First-principles data

According to PET-OMat-S (machine-learned potential), CoZr$_2$ (space group I4/mmm) (in the Ti$_2$Co lattice) has a lowest optical phonon frequency at Γ (imaginary shown as negative) of 190.9 cm^-1.